Calculated properties

Calculations on Y2ScTc in Pnma, #62 with r2SCAN yield a mean atomic volume of 25.4 Å3/atom.
With LDA, we obtain for IrAl3 in P63/mmc, #194 a 1/α at 30.4 nm (TDDFT) of 28.7 nm, a 1/α at 58.4 nm (TDDFT) of 25.0 nm, a TDDFT reflectance at 30.4 nm of 0.55 % and a TDDFT reflectance at 58.4 nm of 8.8 %.
Calculations on Ga2TeSe4 in I4/m, #87 with r2SCAN+rVV10 yield a magnetic moment of 0.00 μ_B/atom.
Calculations on ThCu2Si2 in I4/mmm, #139 with r2SCAN+rVV10 yield a magnetic moment of 0.00 μ_B/atom.
Calculations on α-TbB3O6 with r2SCAN+rVV10 yield an enthalpy of formation of -3.02 eV/atom.
With r2SCAN, we obtain for Cs2PdCl2F3 in P4/mmm, #123 a magnetic moment of 0.00 μ_B/atom.
With r2SCAN, we obtain for TaO3 in Pm-3m, #221 a mean atomic volume of 15.1 Å3/atom.
With PET-OMAD, anharmonic (SCPH), static frequency at 300 K, on a structure that the potential relaxed and DFT didn't, we obtain for B2SO6 in Ibam (temperature: 300) a static ω(Γ) of the lowest optical branch at T = 300 K (SCPH, MLIP) of 52 cm⁻¹.
With HSE06, we obtain for elpasolite Cs2NaBiF6 a magnetic moment of 0.00 μ_B/atom.
Calculations on B2 ScPt with PBEsol yield an electron-phonon-coupling-weighted log-average phonon energy of 6.1 meV, an intrinsic London penetration depth of 36 nm, a ξ_clean of 207 nm, a superconducting gap anisotropy on the Fermi surface of 79 % and a λ × mean-squared phonon energy of 88 meV².
With rev-vdW-DF2, we obtain for NbO2I in Ama2 an enthalpy of formation of -2.12 eV/atom.
Calculations on LiPt3Cd2H in P4/mmm with r2SCAN yield an enthalpy of formation of -0.41 eV/atom.
With HSE06, we obtain for Zr3TiO8 in P1, #1 a theoretical direct band gap of 4.95 eV.
Calculations on α-B2O3 with r2SCAN, of the electrons alone, at long wavelengths yield a double refraction of 0.023 and an optical index n of 1.656. When it is measured, the size of the birefringence is 0.033 (hexagonal) and the refractive index is 1.648 (hexagonal, at 589 nm).
With HSE06, we obtain for Cs4Br9Cl3 in Pmn21 a theoretical direct band gap of 3.47 eV.
Calculations on Na2TlAgBr4 in P4/mmm, #123 with r2SCAN yield an enthalpy of formation of -1.18 eV/atom.